DFT results

1. SiO2 in C2/m: r2SCAN mean bond length at the Si site for 6-fold coordination 1.780 angstrom